Simulation summary

Q: What does r2SCAN+rVV10 give for one NH3 molecule in bond-switch-generated a-SiO2 of normal density (at rest in the lowest-energy site of one cell, centered 2.36 Å from the nearest atom of the pristine glass, shortest contact N–Si 2.00 Å) (remark: the glass is a bond-switching model)?
A: The highest harmonic eigenfrequency of the guest with the glass immobilised is 3560 cm^-1, the harmonic wavenumber ν̃ of the 2nd highest guest mode in a rigid glass matrix is 3530 cm^-1, the 3rd highest harmonic normal-mode frequency of the gas species with the glass network fixed is 3430 cm^-1, the harmonic wavenumber ν̃ of the 4th highest guest mode in a rigid glass matrix is 1610 cm^-1, the harmonic wavenumber ν̃ of the 5th highest guest mode in a rigid glass matrix is 1590 cm^-1 and the harmonic wavenumber ν̃ of the 6th highest guest mode in a rigid glass matrix is 1300 cm^-1.